Computed values

* C4H7I2NS2 [No. 9], under an applied pressure of 10 GPa: mBJ electron effective mass 3.68 electron masses